When V5RhSi2 (P-4m2) is calculated with r2SCAN meta-GGA, the mean density of states in a window of roughly ±0.2 eV centred on EF is 0.660 states/eV per atom. When TiMoN2 (Amm2) (on the lattice of WMoN2) is calculated with DFT (PBEsol), the mean density of states in a window of roughly ±0.2 eV centred on EF is 0.232 states/eV per atom.